DFT results

1. β-Si3N4(0001) terminated with 6.0 NH2/nm² and 6.0 NH/nm², etch step (*N)2SiF2 + NH3(g) → (*N)SiF2(NH2) + *NH (NH3 breaking the Si-N back bond; once the site has reacted with 1 HF; the site also has a dative bond to *NH2), 1.50 nm² cell: ωB97M-V//r2SCAN+rVV10 (remark: not checked against measurements; other bonds change too) energy of reaction, separated reactants to product -0.64 eV, reaction energy from the separated reactants to the product, at the best site found -0.69 eV
2. gas-phase dissociative ionization e⁻ + AlH2(OSiMe3) → AlH2⁺ + OSiMe3 + 2 e⁻: B2GP-PLYP-D3(BJ)//ωB97X-D3(BJ) (remark: not checked against measurements) thermochemical threshold Eth(0 K) 12.92 eV
3. free-standing (10-10) film of 4 cation layers cut from hexagonal (P-3m1) La2O3, indexed on a 3.9 × 3.9 × 6.1 Å cell, bare: r2SCAN+rVV10 (remark: not checked against measurements; it may have no barrier to the lower form; only metastable) specific surface energy (mean of both faces) 1.6 J m-2, energy relative to the bulk hexagonal (P-3m1) phase 612.8 meV per cation, energy relative to the most stable structure found for this film 41 meV per cation, absolute value of the vacuum-level discontinuity across the film 0.03 eV
4. fragmentation of adsorbed CH3NH2 into CH3 and NH2 adspecies on Si-terminated TiSi2(111), Strukturbericht C54: rev-vdW-DF2 (remark: not checked against measurements) ΔrE for separately adsorbed species -0.67 eV
5. amorphous 1:1:2 indium-gallium-zinc oxide, O atom (bonded to 1 In, 1 Ga and 2 Zn at 1.87 to 2.17 Å), defect-free, quenched sample 2: HSE06 on r2SCAN geometries (remark: such values missed their lab check; a learned potential made the glass; the sign means little, as η is near 1) oxygen-17 quadrupolar coupling C_Q -2.13 MHz
6. vanadium–cadmium neutral-atom pair in isolation, lowest electronic state found, positive if the Cd end is positive: scalar-relativistic r2SCAN permanent dipole moment (PDM) at R = 1.2 Å -4.73 D, permanent dipole moment (PDM) at R = 1.3 Å -2.05 D, permanent dipole moment (PDM) at R = 1.4 Å -1.85 D, permanent dipole moment (PDM) at R = 1.5 Å -1.77 D, permanent dipole moment (PDM) at R = 1.6 Å -1.69 D, permanent dipole moment (PDM) at R = 1.8 Å -1.29 D
7. gamma-MoNi3, (100) top surface, current along [001], single crystal with fully diffuse surfaces, with the a axis shorter than b: r2SCAN + a Boltzmann size-effect model (remark: not checked against measurements; its bulk resistivity comes from a calculation that missed its lab check) 295 K resistivity of a square nanowire, 5 nm × 5 nm cross-section 142 μΩ·cm, 295 K resistivity of a square nanowire, 10 nm × 10 nm cross-section 97.2 μΩ·cm, 295 K resistivity of a square nanowire, 20 nm × 20 nm cross-section 75.8 μΩ·cm
8. short-circuited RhAl/PbTiO3/RhAl (001) heterostructure with Rh-terminated RhAl and with PbTiO3 in the tetragonal P4mm phase, 16 cation planes thick, ending in TiO2 below and PbO above, CsCl-type RhAl strained to fit the film, abrupt single-domain model, polarized away from the top interface, at the interface that the polarization points away from: r2SCAN+rVV10 (remark: not checked against measurements; the electrode is strained by up to 7.8%) out-of-plane separation Δz between the film's outermost cations and the electrode's terminating plane 2.54 Å, rumpling of the electrode's first atomic plane 0.19 Å, electrode Bader charge (half nearest the interface) 1.39 e/nm², mean Bader charge on the outermost oxygen atoms of the film -1.14 e, maximum O–cation rumpling at the film's termination (positive for O outward) 0.44 Å
9. bare GaN(10-10), reaction AsH3(g) → AsH2* + H* (dissociative adsorption; AsH2 goes to the Ga atom and H to the N atom) at two bonded surface atoms (bare Ga and bare N), 1.32 nm² cell: transition-state theory on HSE06-D3(BJ)//r2SCAN+rVV10 (remark: r2SCAN+rVV10 missed its lab check on barriers; a higher saddle may lie on the way) log₁₀ of the rate of crossing the barrier from the gas, per free site, in s⁻¹, at p = 1 Torr and T = 700 °C 4.0, log₁₀ of the rate of crossing the barrier from the gas, per free site, in s⁻¹, at p = 1 Torr and T = 900 °C 3.9, log₁₀ of the rate of crossing the barrier from the gas, per free site, in s⁻¹, at p = 1 Torr and T = 1100 °C 3.9, lg(k/s⁻¹), adsorbed state → TS, at 700 °C 9.5, lg(k/s⁻¹), adsorbed state → TS, at 900 °C 10.2, lg(k/s⁻¹), adsorbed state → TS, at 1100 °C 10.6
10. Si_i (intralayer) in free-standing monolayer 2H-MoS2: rev-vdW-DF2 (remark: the same atoms are lower as another defect; not checked against measurements) binding energy of the free neutral atom to the sheet (positive if bound) 0.25 eV
11. Mo(111) with one top-layer Mo atom replaced by Ru: BEEF-vdW on rescaled rev-vdW-DF2 geometries (remark: the same calculation in rev-vdW-DF2 missed its lab check on pure metals) E_f(Ru_Mo) with respect to solid Ru and Mo -0.26 eV, segregation energy ΔE_seg referenced to a like site 5.2 Å beneath the surface (negative values favour this site) -0.81 eV
12. Cr_ad on free-standing ML 2H-WSe2: rev-vdW-DF2 (remark: not checked against measurements) E_f(q = 0), μ_Cr = μ(bcc Cr) 3.44 eV
13. coincidence interface of Si-terminated NiSi2(111) with O-terminated α-quartz SiO2(0001), matched at 7:4 surface cells, rotated by 19.1°, SiO2 strained by 2.4% and 2.4%: PBEsol (remark: the same calculation in r2SCAN missed its lab check; an idealized interface; a lower structure may exist; the partner has distorted; the bare oxygen-rich face may have a lower form) work of adhesion, Wad 4.69 J m-2, work of separation W_sep without interfacial atom transfer 5.27 J m-2
14. Si_3≡C• defect near the interface of SiO2 on the polar faces of 4H-SiC, 0.8 Å into the 4H-SiC from interface 2, the C face, (000-1), of 4H-SiC against SiO2, total charge +1, reaction: among the atoms of C-H + H in a bond of the channel, a step that breaks C-H and Si-H and forms C-H and C-Si: r2SCAN + transition-state theory with a kT/h prefactor (remark: one path at one site in one model; a more direct path may be much lower; the reactants have a lower arrangement; the same calculation in HSE06 missed its lab check) log10(kf/s⁻¹) with zero-point energy correction at 125 °C 6.2, log10(kf/s⁻¹) with zero-point energy correction at 400 °C 9.2
15. alpha-Al2O3, Si–O defect pair (Si_Al–O_i), charge -1: r2SCAN (remark: such values missed their lab check) O 1s EB(defective) − EB(pristine) in the initial-state picture for an atom 0.5 Å from the defect centre -1.64 eV, O 1s EB(defective) − EB(pristine) in the initial-state picture for an atom 1.9 Å from the defect centre -0.10 eV, O 1s EB(defective) − EB(pristine) in the initial-state picture for an atom 2.3 Å from the defect centre -1.73 eV, O 1s EB(defective) − EB(pristine) in the initial-state picture for an atom 2.7 Å from the defect centre -1.15 eV, O 1s EB(defective) − EB(pristine) in the initial-state picture for an atom 3.6 Å from the defect centre 0.19 eV, O 1s EB(defective) − EB(pristine) in the initial-state picture for an atom 3.7 Å from the defect centre 0.01 eV
16. gas-phase reaction GeBr4 + H2O → GeBr3(OH) + HBr: transition-state theory on PBE0-D3(BJ) (remark: not checked against measurements; the barrier from the reactants' complex may be much higher) log10 of the reaction frequency per molecule (s⁻¹) in 100 Pa of co-reactant at 200 °C -7.2, log10 of the reaction frequency per molecule (s⁻¹) in 100 Pa of co-reactant at 300 °C -5.4, log10 of the reaction frequency per molecule (s⁻¹) in 100 Pa of co-reactant at 400 °C -4.2
17. decomposition of adsorbed SiH2OC(CH3)(CHC(CH3)(O)) to adsorbed SiHOC(CH3)(CHC(CH3)(O)) and an adsorbed hydrogen atom on the silicon-terminated (011) surface of IrSi (indexed with b < a < c): harmonic transition-state theory on rev-vdW-DF2 (remark: this method missed its lab check on barriers) log10(kf/s⁻¹) at 200 °C 11.8, log10(kf/s⁻¹) at 300 °C 12.0, log10(kf/s⁻¹) at 400 °C 12.2, log10 of the reverse reaction rate per site in s⁻¹ at unit coverages and 300 °C 9.9
18. the reaction CH2NH2* → CH2* + NH2* on Si-terminated NbSi2(10-12): r2SCAN+rVV10//rev-vdW-DF2 (remark: not checked against measurements) ΔrE for separately adsorbed species -1.10 eV
19. Rh(η4-C4H6)Cp/purge/NH3/purge/H2/purge sequence for thermal ALD of Rh on Rh(111), doses: 10 Pa for 2 s then 100 Pa for 10 s then 100 Pa for 10 s, with 5 s purges: a mean-field microkinetic model on rev-vdW-DF2 (worse than guessing on published processes) (remark: this model missed its lab check; the precursor already loosens a ligand as it lands; the model has no sink for the precursor's carbon, so any that stays limits growth; no sign that the precursor is stable; the precursor may go on decomposing, so the real window may end far lower; the film may be impure; the window has gaps) upper bound of the ALD temperature window, 50–400 °C scan 400 °C
20. adsorbed atomic F on Si-terminated Mo5Si3(110): rev-vdW-DF2 adsorption-induced change in zero-point energy 0.05 eV, net atoms-in-molecules (AIM) charge of the adsorbate -0.87 e, work function change upon adsorption at one adsorbate per 1.01 nm² 0.27 eV, largest harmonic frequency of the adsorbed species 599 cm⁻¹
21. Be-doped wurtzite GaN with 18.8% cation substitution and compensating N vacancies on 6.25% of N sites, stress-free, one quasi-random Ga39Be9N45 cell, lowest unconstrained path found for polarization reversal in 48 formula units: PBEsol (remark: not checked against measurements) ferroelectric switching barrier 95.8 meV per formula unit
22. NbPS in Immm, r2SCAN structure, axes a < b < c: r2SCAN+SOC + Boltzmann transport with a constant relaxation time (remark: the same calculation in r2SCAN missed its lab check on Hall coefficients for a constant mean free path; so anisotropic that a polycrystal's value can lie far from the mean) initial slope dρ_H/dB of the ordinary Hall resistivity for B ∥ a at 295 K (negative if electron-like) 1.30 ×10⁻¹⁰ m³/C, ordinary Hall coefficient R0 at 295 K in a weak field parallel to b (negative for electron-like carriers) -8.29 ×10⁻¹⁰ m³/C, ordinary Hall resistivity per unit field ρH/B at 295 K for weak B along c (negative for electron-like conduction) -3.56 ×10⁻¹⁰ m³/C, direction-averaged ordinary low-field Hall coefficient RH at 295 K (negative for electrons) -3.52 ×10⁻¹⁰ m³/C
23. hydroxylated m-ZrO2(-111) slab carrying 4.5 bridging OH per nm², reaction [C5H13O2Si]* + HfCl4 → Cl* + [C5H13O2Si]HfCl3* at a full inhibitor layer of trimethoxy(propyl)silane (bound by Si(nPr)(OMe)3 + H* → SiC5H13O2* + CH4O; 2.3 per nm²), less one molecule per cell,, 1.33 nm² cell, gas at 10 Pa: transition-state theory on rev-vdW-DF2//r2SCAN+rVV10 (remark: not checked against measurements; with estimated vibrations) log k (base 10, k in s⁻¹) for the surface reaction from the adsorbed state at 250 °C -17.2
24. amorphous 2:1:3 indium-gallium-zinc oxide, Ga atom (bonded to 5 O and 1 H; to 5 O without the defect; 1.97 Å from the defect) at interstitial H (charge -1; as H on metal; nearest metals Ga at 1.6 Å, Ga at 2.0 Å, Zn at 2.6 Å, Zn at 3.1 Å and In at 3.3 Å): HSE06 on r2SCAN geometries (remark: such values missed their lab check; a learned potential made the glass; usually not the lowest form at this charge) nuclear quadrupole coupling constant C_Q of ⁷¹Ga 19.7 MHz
25. MgAl2O4 spinel in Fd-3m, interstitial Cl, with the pure elements as reservoirs: rev-vdW-DF2 with HSE06 band edges (remark: a lower state may be missing; not converged with the cell's size; not checked against measurements) midgap formation energy 6.17 eV, defect charge state q (EF at midgap) 1 e
26. hydrogenated amorphous silicon nitride (a-SiN:H, 20 at.% H, Si44N62H26 supercell), reaction Si-H + H2O → Si-OH + H2 of one molecule with one Si-H bond, at one 1.48 Å bond picked for a low product, with the attacked Si bonded to 1 H and 3 N, and the leaving H to 1 Si: transition-state theory on r2SCAN+rVV10 (remark: not checked against measurements; the glass is a bond-switching model; may be several orders of magnitude too high; no tunnelling or back reaction) log10 rate coefficient (s⁻¹, molecule already at the bond, 25 °C) -18.7, decadic logarithm of the rate in s⁻¹, normalised per bond, with the dissolved molecules in equilibrium with 1 bar of gas at 25 °C -18.7
27. aluminum–bromine neutral-atom pair in isolation, lowest electronic state found, positive if the Br end is positive: scalar-relativistic r2SCAN permanent dipole moment (PDM) at R = 1.1 Å 2.84 D, permanent dipole moment (PDM) at R = 1.2 Å 2.76 D, permanent dipole moment (PDM) at R = 1.3 Å 2.68 D, permanent dipole moment (PDM) at R = 1.4 Å 2.59 D, permanent dipole moment (PDM) at R = 1.5 Å 2.43 D, permanent dipole moment (PDM) at R = 1.6 Å 2.19 D
28. Mg in place of one Al atom 4.9 Å below the Al/Sc-terminated Al3Sc(111) surface: rev-vdW-DF2 (remark: this method missed its lab check on pure metals) E_f(Mg_Al) with respect to solid Mg and Al 0.58 eV
29. bare Si(001)-2×1, band of the scissor of PH2 bonded to Si (one mode per cell) at the reacting site after the step PH3(g) → PH2* + H* (at the two atoms of one dimer (bare Si and bare Ge)), 2.4 nm² cell: r2SCAN+rVV10 (remark: not checked against measurements; this method's intensities are noisy on Si and Ge, and weak ones by twofold or more; the product may have lower forms) absolute IR intensity A per cell (E-field perpendicular to the surface) 2.5 km/mol
30. otherwise H-passivated Si(001)-2×1 surface, reaction SnH4(g) → SnH3* + H* (dissociative adsorption) at the two atoms of one dimer (bare Ge and bare Ge), 2.36 nm² cell: r2SCAN+rVV10 ZPE correction to the activation barrier, relative to the adsorbed state -0.01 eV, ΔE_ZPE of the TS with respect to the separated reactants 0.02 eV, zero-point energy correction to the adsorption energy before reaction 0.04 eV, ZPE correction to the reaction energy, separated reactants → product 0.06 eV
31. amorphous In2O3, O atom (bonded to 4 In; 3.24 Å from the defect) at interstitial H (charge -1; as a hydroxyl; nearest metals In at 2.6 Å, In at 2.7 Å, In at 2.8 Å, In at 2.8 Å and In at 3.1 Å): r2SCAN (remark: not checked against measurements; a learned potential made the glass; it may ionize in a larger cell; metals trap two of the electrons, and in HSE06 such forms are almost never as stable as charge +1; includes a lasting rearrangement of the glass; without the cell's charged background, about 0.2 eV higher per unit of positive charge; with the core hole its sign may differ) initial-state chemical shift of the O 1s binding energy from its mean in the defect-free film 0.47 eV, defect-induced initial-state shift in the O 1s binding energy of the same atom -0.19 eV
32. amorphous 3:1:2 indium-gallium-zinc oxide, O atom (neighbours Zn at 1.95 Å (which has 4 O), Zn at 2.00 Å (5 O), In at 2.08 Å (5 O), Zn at 2.39 Å (5 O)), defect-free, quenched sample 1, 1 eV broadening, energy scale calibrated to ZnO's measured peak: LAK with a full core hole on r2SCAN geometries (remark: such values missed their lab check; a learned potential made the glass) O K-edge onset energy (σ = 0.25 Mb) 531.24 eV, normalized first moment of the O K-edge XAS spectrum over 528–548 eV 538.43 eV, E_peak (O K-edge XAS, peak 1 of 4) 535.1 eV, O K-edge XAS peak position (peak 2 of 4) 537.3 eV, photon energy at the 3rd of 4 O K-edge absorption maxima 539.8 eV, O K-edge XAS peak position (4th of 4 peaks) 541.7 eV